Simulation summary

* CO2 adsorbed on Mo(110)-(2×1)-O with 0.5 ML O in threefold hollows, coverage 0.89 per nm², intact: rev-vdW-DF2 (remark: not checked against measurements) adsorption energy, negative when adsorption is favourable -0.37 eV
* amorphous In-Ga-Zn oxide (In:Ga:Zn = 1:4:1), In atom (bonded to 5 O; 2.01 Å from the defect) at an O vacancy (charge 0; the missing O was bonded to 1 In and 2 Ga; nearest metals Ga at 1.6 Å, Ga at 1.7 Å, In at 2.0 Å, Ga at 3.0 Å and Ga at 3.3 Å): r2SCAN (remark: such values missed their lab check, which had only other elements; a learned potential made the glass; the sign means little, as η is near 1) ¹¹⁵In nuclear quadrupole coupling constant (C_Q) -175 MHz, asymmetry parameter of the nuclear quadrupole interaction 0.93